Computed values

Within r2SCAN, TiPtNiZn [I-4m2] (-2.25% uniaxial strain along [100]) is found to have a unit cell dimension c of 7.327 angstrom, a ρ_calc of 11.31 g/cm3, a mean nearest-neighbour (NN) spacing of 2.618 angstrom, a minimum first-shell coordination distance d_min of Pt of 2.639 angstrom, a distance from Pt to its farthest first-shell neighbor of 2.713 angstrom and an average strain perpendicular to the loading direction of 0.990 %.

Within PBEsol, Mg₃Mn₂FePt₆ [Cmmm] (remark: not the ground state; doubtful: it relaxed to a cell whose proportions differ from the given one's by over 8%) is found to have an incompressibility of 157 GPa.

Ta₃Zn [Pm3̄n] was studied in HSEsol, where its cell volume per atom equals 16.7 Å³ per atom.

NaLaTi₂O₆ (sodium lanthanum titanate) [R3] was studied in HSE06, where its average electron effective mass equals 0.88 m0.

Within PET-OMat-S (machine-learned potential), CaNi2Ga [R-3m] is found to have an incompressibility of 65 GPa.

Ba₄SiGeS₄Se₄ [Pm] (uniaxial ε_[010] = +1.5%, ε⊥ = 0) was studied in HSE06, where its theoretical Eg (direct) equals 3.170 eV.

Within PET-OMAD-S (machine-learned potential), InGa₃P₃Sb [R3m] is found to have a cell volume per atom of 23.4 Å³ per atom.

AgInGeSe₄ [I4̄] (uniaxially strained by +1.5% along [001]) was studied in r2SCAN, where its cell volume per atom equals 26.8 Å³ per atom.

Within PET-OMAD-S (machine-learned potential), Mg4S2SeTe [Cm] is found to have an incompressibility of 62 GPa.

Ta₂SbAsO₁₀ [P4̄] was studied in LDA, where its relative permittivity εr (electronic contribution, averaged over directions) equals 4.623, its static refractive index n(0) averaged over directions equals 2.150 and its extraordinary minus ordinary refractive index equals 0.035.

Within r2SCAN, Au₂GaSb [R3m] is found to have a cell volume per atom of 21.4 Å³ per atom.

Within OFR2, CsNaLiP [R3m] is found to have a formation enthalpy of -0.42 eV per atom.